Computed values

| compound | case | functional | remark | W-F distance at the transition state (a bond that the reaction forms) [Å] | W-F distance at the transition state (a bond that the reaction breaks) [Å] | lower bound on the transition state's imaginary frequency [cm-1] |
|---|---|---|---|---|---|---|
| W(110) with its terrace covered by 3.5 F per nm² | etch step *WO + *F → WOF(g) (the W is an adatom, and takes F from the terrace), 1.13 nm² slab cell | r2SCAN+rVV10 | the saddle may be that of another motion | 3.15 | 2.56 | 174 |